Computed values

## Cu_6 cluster on a 1T-HfS2 monolayer, no reaction with the surface
HSE06+D3(BJ)//r²SCAN+rVV10 results
remark: the same calculation in r2SCAN+rVV10 missed its lab check; the program warned about an electronic state; the flat form isn't level
energy of the heaped or upright form less the flat-lying form: -0.37 eV

## one Rh atom on defect-free freestanding single-layer 1H-NbS2
r²SCAN+rVV10 on rev-vdW-DF2 geometries results
remark: this method missed its lab check; noisy, as this method makes the sheet falsely magnetic
depth of the deepest binding site below the free-atom energy (positive if bound): 4.79 eV
saddle-point energy for passing through, measured from the free-atom limit: -1.76 eV

## amorphous Ga2O3, mean spectrum of 8 random O atoms, defect-free quenched configuration #1, spectral broadening 1 eV, measured ZnO peak used as the energy calibration standard
LAK with a full core hole on r²SCAN geometries results
remark: such values missed their lab check; a learned potential made the glass
O K-edge absorption threshold (taken at a cross-section of 0.25 Mb): 532.95 eV
centre of gravity of the oxygen K-edge X-ray absorption spectrum over 528–548 eV: 539.00 eV
O K-edge NEXAFS peak energy (sole peak): 534.8 eV

## hawleyite (CdS), Cl(i), Δμi = 0 for all elements, relative to the elemental phases
HSE06 hybrid DFT results
remark: a lower state may be missing; not checked against measurements
defect formation energy at mid-gap: 1.20 eV
equilibrium charge state for a mid-gap Fermi level: 1 e
formation energy E_f of the defect with charge +1 for a Fermi level at the top of the valence band: 0.14 eV
formation energy E_f of the defect with charge -1 for a Fermi level at the top of the valence band: 2.82 eV

## the aqueous cleavage of the Si-N bond of Si(NHSiH3)2F-NHSiH3 (a cluster model of silicon nitride) by water (helped by H2SO4), 3 further explicit waters, etchant at 1 mol/L, its parts already together, associative path
LC-ωPBE-D3(BJ)/SMD//B3LYP-D4 results
remark: this method missed its lab check
free energy of the pre-reaction complex with respect to the isolated reactants at 25 °C: 26.7 kJ mol⁻¹
relative Gibbs energy of intermediate 1 (adduct, 25 °C, separated reactants = 0): -0.5 kJ mol⁻¹
G(TS2) − G(separated reactants) for H transfer at 25 °C: 9.7 kJ mol⁻¹
Gibbs free energy change from the separated reactants to the second intermediate, an adduct, at 25 °C: 4.4 kJ mol⁻¹
free energy of the Si–O bond-forming transition state TS3 relative to the isolated reactants at 25 °C: 26.3 kJ mol⁻¹
G(INT3, adduct) − G(separated reactants) at 25 °C: -13.0 kJ mol⁻¹

## Al(CH3)3Cl* dissociation to Al(CH3)3* + Cl* at the (211) surface of rhodium
harmonic transition-state theory on rev-vdW-DF2 results
remark: this method missed its lab check on barriers; the saddle is mainly another motion than the bond's breaking; further bonds break past the saddle
log10 of the reverse reaction rate per site in s⁻¹ at unit coverages and 300 °C: 0.9

## the gas-phase reaction Si3H8 → SiH3SiH + SiH4
a collision-limit estimate on CCSD(T)//PBE0-D3(BJ) with Lindemann falloff results
remark: not checked against measurements
log10 of an upper bound on the rate constant in s⁻¹ at 300 °C, in 100 Pa of N2: -2.8

## pair of neutral Mn and Xe atoms in vacuum, lowest-energy state found, ratio of the interatomic potential to the unscreened nuclear repulsion
scalar-relativistic r²SCAN results
remark: not checked against measurements
screening function at r = 0.7 Å: 0.0237
screening function at r = 0.8 Å: 0.0169
screening function at r = 0.9 Å: 0.0123
screening function at r = 1 Å: 0.00880
screening function at r = 1.1 Å: 0.00632
screening function at r = 1.2 Å: 0.00465

## Me-amd* + SiH* formation from SiHN(C(CH3)(NCH3))(CH3)* on a (10-15)-oriented Ru surface, Me-amd: N,N'-dimethylacetamidinate
harmonic transition-state theory on r²SCAN+rVV10//rev-vdW-DF2 results
remark: the same calculation in rev-vdW-DF2 missed its lab check on barriers; a lower path, on which other bonds change too, may exist
log10(k1/s⁻¹), forward step, T = 200 °C: 3.2
log10(k1/s⁻¹), forward step, T = 300 °C: 5.0
log10(k1/s⁻¹), forward step, T = 400 °C: 6.3
log10 of the reverse reaction rate per site in s⁻¹ at unit coverages and 300 °C: -2.9

## Ca-doped polar orthorhombic ZrO2 (Pca2₁) with Ca on 3.12% of cation sites and charge-compensating vacancies on 1.56% of O sites, (001) film, biaxial strain ε = -2%, one quasi-random cation arrangement in a Zr31CaO63 cell
DFT (PBEsol) results
remark: not checked against measurements
mean static relative permittivity at constant strain: 24.8
static relative permittivity εr along the film normal at constant strain: 27.9
orientationally averaged ε∞: 5.45
static dielectric tensor component ε11 at fixed strain, with 1 along the long axis a: 21.1
εb at fixed strain (static): 25.5
κ along the polar axis c (static, fixed strain): 27.9

## amorphous SiO2 with 4.1 OH/nm², reaction WF6 → WF5* + F* at a full inhibitor layer of acetic acid (bound by AcOH + OH* → C2H3O2* + H2O; 3.4 per nm²), lateral cell area 1.45 nm², under 10 Pa of gas
transition-state theory on HSE06-D3(BJ)//r²SCAN+rVV10 results
remark: not checked against measurements; one patch of a glass that a learned potential made; other bonds change too; the product can fall back, so it assumes a further step that takes 1 s; the slab has a lower form; with estimated vibrations
log10 of the net rate per site in s⁻¹ at 250 °C, ignoring competing reactions: -12.6
log10 of the net rate per site in s⁻¹ at 400 °C, ignoring competing reactions: -12.9
log10 of the net rate per site in s⁻¹ at 550 °C, ignoring competing reactions: -13.2

## elementary step *SiIN(CH3)2 → *SiN(CH3)2 + *I on the Si/Ti-terminated (131) facet of TiSi2 (C54 structure, a < b < c)
harmonic transition-state theory on optB88-vdW//rev-vdW-DF2 results
remark: the same calculation in rev-vdW-DF2 missed its lab check on barriers; the barrier may be far too high, as the path may not begin at the reactant's lowest pose; the path may not begin at the reactant's pose; the saddle is mainly another motion than the bond's breaking
log10 of the reverse reaction rate per site in s⁻¹ at unit coverages and 300 °C: -1.8

## ZB GaAs, Hf(Ga), spin magnetic moments of 0 and 1 μB in charge states +1 and 0, respectively
r2SCAN meta-GGA results
remark: one charge would lose its carrier to a band
offset ΔQ of the potential energy curve minima for charge states +1 and 0: 1.29 amu^½ Å
max. atomic displacement, +1/0: 0.03 Å

## low-density a-InGaZnO4 model with ρ = 5.24 g·cm⁻³, O atom (bonded to 3 In; 2.74 Å from the defect) at interstitial H (charge -1; as H on metal; nearest metals In at 1.8 Å, In at 1.9 Å, Zn at 2.8 Å, Zn at 3.0 Å and Zn at 3.3 Å)
HSE06 on r²SCAN geometries results
remark: such values missed their lab check; a learned potential made the glass; usually not the lowest form at this charge; includes a lasting rearrangement of the glass
C_Q (e²qQ/h) of ¹⁷O: 5.21 MHz

## the gas-phase dissociative ionization e⁻ + 2-C4F6 → CF3CCCF2 + F⁺ + 2 e⁻, parent molecule: hexafluoro-2-butyne
B2GP-PLYP-D3(BJ)//ωB97X-D3(BJ) results
remark: this method's mean absolute error is over its lab check's limit
thermochemical onset at 0 K: 22.25 eV

## gas-phase reaction HfCpCl3 + cyclo[NHSiH2NHSiH2] → Hf(cyclo[NSiH2NHSiH2])Cl3 + CpH, second reactant: a molecular model of a silazane ring of two Si; surface modeled: silicon nitride
PW6B95-D3(BJ)//ωB97X-D3(BJ) results
remark: not checked against measurements; a structure keeps a stray imaginary mode
298 K activation enthalpy for the singlet channel measured from the separated-reactant asymptote: 111.5 kJ mol⁻¹